LaLuGa2O6 in R32 was studied in HSE06 (remark: doubtful: the cell and its end members may not have kept one structure), where its ΔH_mix relative to LaGaO3 (R-3c) and LuGaO3 (R-3c) equals 17.12 meV atom⁻¹.